First-principles data

- orthorhombic V11Cr (Cmmm), (010) slab, d_slab = 6.3 Å: SevenNet-l3i5 (machine-learned potential) surface energy 2.57 J/m2
- AlSnS2 (I4/mcm), (100) surface, 7.8 Å film: LDA surface energy 0.27 J/m2
- Hf8Al (I4/mmm), (110) surface, 13.2 Å film: MACE-MPA-0 (machine-learned potential) surface energy 1.78 J/m2
- TiVMoCo (F-43m), (110) surface, 6.3 Å film: MACE-MPA-0 (machine-learned potential) surface energy 2.35 J/m2
- cubic PtAg3 (Pm-3m), (311) slab, d_slab = 6.0 Å: PET-MAD-S 1.6 (machine-learned potential) surface energy 1.33 J/m2
- orthorhombic TaRhP (Pnma), (001) slab, d_slab = 7.1 Å: HISS (remark: doubtful: it includes the strain energy of another functional's geometry) surface energy 2.51 J/m2
- tetragonal Zn2InAl2 (I4/mmm), (100) slab, d_slab = 7.9 Å: BEEF-vdW surface energy 0.78 J/m2
- monoclinic Pb2CdSeTe2 (C2/m), (110) slab, d_slab = 4.2 Å: GGA-PBEsol surface energy 0.27 J/m2
- tetragonal La3Si2C2 (I4/mmm), (100) slab, d_slab = 7.6 Å: r2SCAN+SOC (remark: doubtful: it includes the strain energy of another functional's geometry) surface energy 1.20 J/m2
- cubic RuRhAlSi (F-43m), (110) slab, d_slab = 8.3 Å: vdW-DF3-opt1 (remark: doubtful: it includes the strain energy of another functional's geometry) surface energy 1.83 J/m2
- hexagonal La3IrNi2Zn3 (P-62m), (10-10) slab, d_slab = 12.3 Å: HSE06 (remark: doubtful: it includes the strain energy of another functional's geometry) surface energy 1.06 J/m2
- orthorhombic LaNiGe2 (Pnma), (001) slab, d_slab = 5.2 Å: r²SCAN surface energy 1.18 J/m2